Simulation summary

Calculations on Si on Hf's site next to a vacancy of O in monoclinic HfO2 (P21/c) (in its lowest form at each charge) with DFT-HSE06 (remark: not checked against measurements) yield a V_rel (q = +2, EF = VBM) of -1.6 Å3, a relaxation volume of the defect with charge +2, electron chemical potential at the CBM of -1.5 Å3, a strain derivative of the defect formation energy, dE_f/dε, for biaxial tension in the (001) plane, q = +2, EF at the VBM of 181 meV/% and a strain sensitivity of the charged-state formation energy at the VBM, q = +2, uniaxial tensile stress along [100], signed per unit tensile strain of 76 meV/%.
Calculations on a substitutional Co impurity in diamond cubic elemental silicon (in its lowest form at each charge) with DFT-r2SCAN yield a V_rel (q = -1, EF = VBM) of -5.9 Å3, a relaxation volume of the defect with charge -1, electron chemical potential at the CBM of -3.0 Å3, a minimum dE_f/dε over defect orientations for biaxial tensile strain in the (001) plane, q = -1, EF at the VBM of -37 meV/%, a maximum dE_f/dε over defect orientations for biaxial tensile strain in the (001) plane, q = -1, EF at the VBM of 86 meV/%, a minimum ∂E_form/∂ε over orientations, uniaxial tension along [110] with lateral relaxation, charge state -1, Fermi level at Ev of -17 meV/% and a maximum strain derivative of the defect formation energy over orientations, uniaxial tension along [110], charge state -1, Fermi level at the VBM of 40 meV/%.